First-principles data

Al3Sc(111) on LaScO3(001) (orthorhombic perovskite structure); r2SCAN+rVV10; spacing: 1.64 Å
Zr2Rh on c-BN(110); r2SCAN with HSE06 band edges (remark: this method failed its lab check); electron barrier: 3.19 eV; hole barrier: 2.59 eV
Os₃Tl/a-ZrO₂; r²SCAN (remark: a learned potential made the glass); work function of the parted electrode: 4.235 eV; unrelaxed work of separation: 0.431 J/m²
Y/a-SiO₂; r²SCAN (remark: a learned potential made the glass); effective work function: 3.224 eV; work function of the parted electrode: 2.920 eV
NbB on GaN(0001); r²SCAN; interface energy: 1.92 J/m²
Pb(111) on HfGeO4(112) (scheelite structure); r2SCAN+rVV10 (remark: this method failed a lab check: a work of adhesion's change between two substrates); work of separation: 1.07 J/m²; work of adhesion (at most twice the metal's surface energy): 0.93 J/m²; contact angle: 0 degrees
B1 NdSb(100) on cubic ScAl₃(100); r2SCAN+rVV10; work of separation: 1.41 J/m²; shortest distance across: 2.84 Å; contact potential: -0.44 eV
amorphous Y1O1.09N0.27 on 4H-SiC; r2SCAN with hybrid band edges (remark: a learned potential made the glass); hole barrier: 0.979 eV
crystalline Ir₃Al/a-Al₂O₃, with 7 O/nm² at the interface; r²SCAN (remark: a learned potential made the glass); work function of the parted electrode: 5.256 eV; unrelaxed work of separation: 2.543 J/m²
cubic MgPd(110) on orthorhombic PdS₂(001); r2SCAN+rVV10; shortest distance across: 2.37 Å; interface dipole: -0.44 eV
monoclinic PbTi₃O₇(001) on tetragonal SrTiN₂(001); r2SCAN+rVV10; work of separation: 1.70 J/m²; shortest distance across: 1.82 Å; interface dipole: 2.60 eV
a-Y₀.₇Tb₀.₃O₁.₀₉N₀.₂₇/4H-SiC; dielectric-dependent PBE0 (remark: a learned potential made the glass; 4f levels left out); calculated insulator gap: 3.841 eV